Simulation summary

r2SCAN ΔSCF predicts that the silicon-silicon pair (Si(Ga)–Si(Ga)) in InGaZnO4 (P2/m) (Ga and Zn ordered in rows, charge +2, atom: O with 1 Si at 1.66 Å, 1 Ga at 2.01 Å and 1 Zn at 2.12 Å, 1.7 Å from the defect) (remark: such values missed their lab check) has an O 1s core-level shift relative to the same site in the perfect crystal of 1.38 eV, an O 1s core-level binding energy shift relative to the average over O sites in the perfect crystal of 1.65 eV, an O 1s BE shift due to initial-state effects, relative to the same lattice site in the pristine bulk of 1.07 eV and a final-state contribution to the O 1s core-level shift relative to the same site in the perfect crystal of 0.31 eV.
LAK ΔSCF on r2SCAN geometries predicts that an O atom (of a hydroxyl; neighbours Ga at 1.87 Å (which has 4 O), Ga at 1.89 Å (4 O); H at 0.975 Å; 0.98 Å from the defect) at an O vacancy holding two H (charge +2; as one H on metal and a hydroxyl; the missing O was bonded to 3 Ga; nearest metals Ga at 1.8 Å, Ga at 1.9 Å, Ga at 2.4 Å, Ga at 3.1 Å and Ga at 3.5 Å) in amorphous form of Ga2O3 (remark: a learned potential made the glass; without the cell's charged background, about 0.2 eV higher per unit of positive charge) has an O 1s core-level binding energy shift relative to the O average in the defect-free film of 1.18 eV.
HSE06 ΔSCF gives an O atom (bonded to 1 Si at 1.60 Å and 1 Hf at 1.94 Å with an angle of 104°; 0.5 Å into the amorphous SiO2 from the SiO2/HfO2 interface nearest the channel's upper face) in a stack of HfO2/SiO2 on Si(001) (model 2) (remark: atoms' shifts narrowly missed their lab check; one small model of the interface) an O 1s binding energy shift with respect to the average peak position within the amorphous SiO2 on the upper surface of the channel of -1.24 eV.
r2SCAN ΔSCF on r2SCAN+rVV10 geometries predicts that an O atom (in C6H19AlHfN3O2; bonded to Al and Hf) of the adsorbed product of the step Al-O-H* + Hf(NMe2)4 → Al-O-Hf(NMe2)3* + HNMe2 (earlier: AlMe3 monomer binds at O-H and loses Me as CH4, then H2O replaces the grafted group's Me with OH, releasing CH4 (twice)) on (101) face of alpha-cristobalite SiO2 carrying 4.9 hydroxyls per square nanometre as single silanols (coverage = 0.61/nm2) (remark: not checked against measurements; the product may have lower forms) has a shift in O 1s core ionisation energy relative to oxygen attached to 2 H in H2O gas of -3.89 eV, an O 1s BE shift, initial-state part (reference: O bonded to 2 H in gas-phase H2O) of -0.62 eV and an O 1s final-state shift (screening part only) vs. O bonded to 2 H in H2O(g) of -3.27 eV.
PBEsol ΔSCF on HSE06 geometries predicts that an O atom (bonded to 2 Si at 1.63 to 1.67 Å with an angle of 127°; 3.2 Å from the defect's centre; 0.9 Å into the amorphous SiO2 from the interface) at a Si dangling bond (backed by two Si and one Ge) (charge 0; spin moment 1 μB; 0.9 Å into the Si0.75Ge0.25 from the interface) in a stack of SiO2/Si0.75Ge0.25(110) stack with the Si0.75Ge0.25 coherently strained to silicon (remark: atoms' shifts narrowly missed their lab check; one small model of the interface; the mean of any spin-split line) has an EB − ⟨EB⟩ for O 1s (average taken inside the amorphous SiO2 without the defect) of -1.08 eV.
r2SCAN ΔSCF predicts that a substitutional gold impurity at the hafnium site in monoclinic HfO2 (charge +1, atom: O with 1 Au at 1.98 Å and 2 Hf at 2.10 to 2.13 Å, 2.0 Å from the defect) (remark: such values missed their lab check; less sure, as charge may have moved towards the hole) has an O 1s core-level shift relative to the same site in the perfect crystal of 0.97 eV, an O 1s core-level binding energy shift relative to the average over O sites in the perfect crystal of 0.73 eV and a final-state contribution to the O 1s core-level shift relative to the same site in the perfect crystal of -0.71 eV.
LAK ΔSCF on r2SCAN geometries gives an O atom (of a hydroxyl; neighbours Zn at 2.01 Å (which has 6 O), In at 2.18 Å (5 O), In at 2.36 Å (6 O); H at 0.967 Å; 0.97 Å from the defect) at interstitial H (charge +1; as a hydroxyl; nearest metals Zn at 2.4 Å, In at 2.5 Å, Ga at 2.6 Å, Ga at 2.9 Å and In at 2.9 Å) in amorphous In-Ga-Zn oxide (In:Ga:Zn = 3:1:2) (remark: a learned potential made the glass; includes a lasting rearrangement of the glass; without the cell's charged background, about 0.2 eV higher per unit of positive charge) an O 1s core-level binding energy shift relative to the O average in the defect-free film of 1.75 eV.
r2SCAN ΔSCF on HSE06 geometries gives an O atom (bonded to 3 Si at 1.77 to 1.81 Å; 1.8 Å from the defect's centre; 3.7 Å into the amorphous SiO2 from the interface) at a Si dangling bond (backed by three O) (charge +1; 4.0 Å into the amorphous SiO2 from the interface) in a stack of SiO2 film on the Si(110) substrate (remark: atoms' shifts narrowly missed their lab check; one small model of the interface; atoms move off their sites) an O 1s BE shift vs. the same atom without the defect of 2.78 eV.